Crystal & Symmetry & Case & Theory & Remark & Density of states N(E) averaged over approximately E$_F$ ± 0.4 eV [states/eV per atom] \\
\hline
MgTi4InC2 & P-6m2 & neutral Ti-on-In antisite, 32-atom cell & BLYP & - & 0.761 \\
Sc6In2O & Fm-3m & - & WC & - & 1.047 \\
NiZnGa & P4$_2$/mmc, No. 131 & neutral antisite Ni on the Ga sublattice (Ni$_{Ga}$), 24-atom cell & DFT (PBEsol) & - & 0.439 \\
RuRh$_6$Pd & P4/mmm, No. 123 & - & DFT-LDA & - & 1.256 \\
Pt2BiTe3 & P-3m1 & - & HSE06 hybrid DFT & - & 0.319 \\
NiB & Cmcm, No. 63 & Ga atom occupying a Ni lattice site (Ga$_{Ni}$), 1 in 12 & HSE06 hybrid DFT & - & 0.239 \\
Sc$_2$PdAu & P4/mmm, No. 123 & Lu atom occupying a Sc lattice site (Lu$_{Sc}$), 1 in 16 & HSE06 hybrid DFT & - & 0.529 \\
PdGa$_5$ & I4/mcm, No. 140 & - & BEEF-vdW & doubtful & 0.258 \\